Computed values

At the DFT-PBEsol level, Al2TaNbO8 (C2) shows an atomic volume of 9 Å³/atom.
According to DFT-PBEsol, Ni2Cu3Al3 (C2/m) (+3% isotropic strain within the (010) plane) has a density of states within about 0.2 eV of the Fermi energy of 0.344 states/eV per atom, a ΔE vs. the undeformed cell of 10.17 meV per atom and an avg. in-plane stress (+ = tension) of 4.056 GPa.
According to DFT-PBEsol, MgLu2O4 (I4/mmm) (remark: doubtful) has a m_h* (harmonic average over directions) of 1.310 m0.
According to Tersoff (force field), Ge7Si5 (Cm) (shear strain of +3% between the [001] and [010] directions) has a ΔE vs. the undeformed cell of 3.295 meV per atom and a σ_shear of 1.634 GPa.